With DD-PBE0 on HSE06 geometries, we obtain for Mg on Zn's site next to a vacancy of Zn in InGaZnO4 (P2/m) (Ga and Zn ordered in rows, charge -1, spin 1/2, about C1 symmetry, nucleus: O with 2 Ga at 1.87 to 2.15 Å and 2 Zn at 2.00 to 2.03 Å, 2.53 Å from the atom with the most spin) (remark: this charge is never the stable one) an a_iso(¹⁷O) of -10.9 MHz, a ¹⁷O dipolar hyperfine coupling T (A∥ = a_iso + 2T) of -13.1 MHz, a ¹⁷O quadrupolar coupling constant CQ of -2.81 MHz and a Voronoi spin population of the atom of 0.071 electrons.
Calculations on CH3C(CH2)NH2/CoSi2(111) (Si-terminated) with rev-vdW-DF2 (remark: this method missed its lab check) yield an E_ads (negative if bound) of -1.17 eV and a ΔE_form with CH4, NH3 and H2 gases as the energy reference of 2.07 eV.
Calculations on the reaction N2H4 → NH2* + NH2* (dissociative adsorption) on bare Ir(111) (1.02 nm² cell) with transition-state theory on RPBE//r²SCAN+rVV10 (remark: r2SCAN+rVV10 missed its lab check on barriers) yield a lg(k/s⁻¹), adsorbed state → TS, at 100 °C of 11.0, a lg(k/s⁻¹), adsorbed state → TS, at 200 °C of 11.4, a lg(k/s⁻¹), adsorbed state → TS, at 300 °C of 11.7 and a lg(k/s⁻¹), adsorbed state → TS, at 400 °C of 11.9.
With r2SCAN, we obtain for a Pt substitutional on Si in β-trisilicon tetranitride (ground-state structure at each charge state q) (remark: the supercell may bias an open shell's anisotropy; not checked against measurements) a ∂E^f/∂ε_biax, (001) plane, tensile ε > 0, q = +1, EF = VBM of -168 meV/%, a strain derivative of the defect formation energy for uniaxial stress along [100] (tensile strain positive), charge state +1, EF at the VBM, minimum over defect orientations of -169 meV/% and a max. dE_f/dε over orientations (uniaxial stress ∥ [100], tensile ε > 0, q = +1, EF = E_VBM) of 25 meV/%.